Calculated properties

PbCdSeTe (R3m) / PET-OMat-S (machine-learned potential) / heat of formation: -0.4 eV/atom
Nb4CN3 (Pm-3m) / DFT (PBE) / heat of formation: -1.0 eV/atom